Simulation summary

Al2TeSe (R3m) | optB88-vdW | ΔHf -0.6 eV/atom
Ge₂Ga₂S₅ (P-3m1, No. 164) | DFT (LDA) (remark: doubtful: it includes the strain energy of another functional's geometry) | ΔHf -0.5 eV/atom
Zr₃C₂N (P6₃/mcm, No. 193) | PET-OMat-S (machine-learned potential) | ΔHf -1.1 eV/atom
InAlGa₂As₂Bi₂ (Pm, No. 6) | DFT (r2SCAN) (remark: doubtful: it includes the strain energy of another functional's geometry) | ΔHf -0.2 eV/atom